Calculations on Sn on the As site (Sn_As) (site 2 of 2) in Ga6PAs5 (#157) (1 in every 15 substituted) with SevenNet-0 (machine-learned potential) yield a ΔE_sub of 1.04 eV.

With vdW-DF3-opt2, we obtain for Ag4CuZn5 (#123) a density of states within about 0.2 eV of the Fermi energy of 0.255 states/eV per atom.

With PET-OMAD-S (machine-learned potential), we obtain for Pt2Cu3 (P42/m) a formation energy of -0.10 eV/atom.

Calculations on a sheet of SnSiTe3 (P-31m) (1 layer) with r2SCAN+rVV10 yield a calculated electronic band gap of 0.00 eV.